Calculated properties

DD-PBE0 on HSE06 geometries predicts that the complex formed by Pt on a lattice site and Ga on a lattice site in Si-I (charge 0, spin 1/2, about Cs symmetry, nucleus: Pt with 3 Si at 2.33 to 2.35 Å and 1 Ga at 2.50 Å, part of the defect and with the most spin) (remark: transition-metal guests' couplings missed their lab check; much of the isotropic part may be the PAW potential's error; the orbital term is left out, and may be large) has an A$_{iso}$(¹⁹⁵Pt) of -232 MHz.
DD-PBE0 on HSE06 geometries predicts that a Pt dopant on a Sn site in rutile SnO$_{2}$ (charge +1, spin 1/2, about D2h symmetry, nucleus: Pt with 6 O at 1.94 to 2.00 Å, part of the defect and with the most spin) (remark: transition-metal guests' couplings missed their lab check; much of the isotropic part may be the PAW potential's error; the orbital term is left out, and may be large) has an A$_{iso}$(¹⁹⁵Pt) of -571 MHz.
HSE06 gives a Pt dopant on a Hf site in ZrHfO$_{4}$ in Pc (polar orthorhombic phase, Hf and Zr in alternate (001) planes, charge -3, spin 1/2, about C1 symmetry, nucleus: Pt with 3 O at 2.00 to 2.26 Å, 1 Zr at 2.77 Å and 1 Hf at 2.94 Å, part of the defect and with the most spin) (remark: transition-metal guests' couplings missed their lab check; this charge is never the stable one; much of the isotropic part may be the PAW potential's error; the orbital term is left out, and may be large) an A$_{iso}$(¹⁹⁵Pt) of 3313 MHz.
r2SCAN on HSE06 geometries predicts that Pt on Mg's site in MgO in Fm-3m (charge 0, spin 1, about Oh symmetry, nucleus: Pt with 6 O at 2.23 Å, part of the defect and with the most spin) (remark: transition-metal guests' couplings missed their lab check; much of the isotropic part may be the PAW potential's error; the orbital term is left out, and may be large; in a test radical the isotropic part was over 25% off the all-electron value) has an A$_{iso}$(¹⁹⁵Pt) of -1232 MHz.